DFT results

1L-SnO/1L-SnSe2 | r2SCAN+rVV10 with HSE06 band edges (remark: this method failed a lab check: barrier for holes) | Ev(SnSe2) - Ev(SnO) -0.301 eV
tetragonal SrHBr(001) on top of cubic BaZrO3(100) | r2SCAN+rVV10 | work of separation 0.522 J m-2 | shortest interatomic distance across the interface 2.98 Å | interfacial dipole energy -0.435 eV
cubic BaMoO3(100) on top of orthorhombic SrN6(011) | r2SCAN+rVV10 (remark: this method failed a lab check: work of separation) | work of separation 0.646 J m-2
ScW on amorphous SiO2 | r²SCAN (remark: a learned potential made the glass) | effective work function 3.34 eV | separated-electrode WF 3.04 eV | unrelaxed work of adhesion 3.29 J m-2
(010)-oriented LaMnSi2 surface (Cmcm, orthorhombic) | r²SCAN | γ_surf 1.47 J m-2
F-43m InSb(110) on P21/c La2SiO5(010) | r2SCAN+rVV10 with HSE06 band edges | Ev(InSb) - Ev(La2SiO5) 3.66 eV | Ec(InSb) - Ec(La2SiO5) -2.50 eV
tetragonal GdVO4(110) on top of orthorhombic BaCO3(100) | r2SCAN+rVV10 | work of separation 0.745 J m-2 | shortest interatomic distance across the interface 2.32 Å | interfacial dipole energy 1.42 eV
1L-TeO2/1L-phosphorene | r2SCAN+rVV10 | interlayer binding energy 16.7 meV Å⁻² | interface spacing 3.14 Å | interface dipole potential step -0.0787 eV